DFT results

Task: estimate the r2SCAN+rVV10 result for TiTe4 (space group P4/mcc).
Answer: volume 29.3 Å³ per atom

Q: What does the study of doping limits (r2SCAN+rVV10, against HSE06's band edges) give for Bi3ScS6 (space group R-3)?
A: The n-type doping limit below the conduction band minimum is 0.41 eV and the E$_{pin}$(p-type) − E$_{VBM}$ is 0.62 eV.